## anatase TiO2, Ru interstitial defect (Ru_i)
DFT-HSE06 results
distance between Ru and its nearest neighbor O in the +3 charge state: 1.95 angstrom
distance between Ru and its nearest neighbor O in the +2 charge state: 2.00 angstrom

## trigonal LiNbO3, Ru replacing Li (Ru_Li)
DFT-HSE06 results
remark: this charge state isn't settled
distance between Ru and its nearest neighbor O in the +1 charge state: 2.08 angstrom
off-center displacement of Ru (charge state +1): 0.35 angstrom
distance between Ru and its nearest neighbor O in the -1 charge state: 2.04 angstrom
off-center displacement of Ru (charge state -1): 1.61 angstrom

## WO3 (space group P21/c), Ru replacing W (Ru_W)
DFT-HSE06 results
distance between Ru and its nearest neighbor O in the -1 charge state: 1.77 angstrom
off-center displacement of Ru (charge state -1): 0.13 angstrom
distance between Ru and its nearest neighbor O in the -2 charge state: 1.78 angstrom
off-center displacement of Ru (charge state -2): 0.13 angstrom
distance between Ru and its nearest neighbor O in the -3 charge state: 1.91 angstrom
off-center displacement of Ru (charge state -3): 0.15 angstrom

## wurtzite BeO, Ru interstitial defect (Ru_i)
DD-RSH-CAM results
distance between Ru and its nearest neighbor O in the +5 charge state: 1.85 angstrom
distance between Ru and its nearest neighbor O in the +4 charge state: 1.84 angstrom
distance between Ru and its nearest neighbor O in the +3 charge state: 1.94 angstrom
distance between Ru and its nearest neighbor O in the +2 charge state: 2.00 angstrom
distance between Ru and its nearest neighbor O in the +1 charge state: 2.04 angstrom
distance between Ru and its nearest neighbor Be in the 0 charge state: 1.90 angstrom